With RPBE ΔSCF on r²SCAN+rVV10 geometries, we obtain for a surface Co atom (bonded to H and 9 Co, and to Si of the adsorbate; 0.1 Å above the adsorbate-free surface's top heavy atom; one of 3 alike) beside reacted SiH3Cl (split into ClH2Si (on Co) and H (on Co)) on bare Co(0001) surface (coverage 1.19 per nm²) (remark: its lab check passed, but had no case like this; other products may be lower; about the mean of a spin-split line) a cobalt 2p3/2 core-electron binding energy shift (ΔCEBE) from the same level in the substrate of 0.03 eV.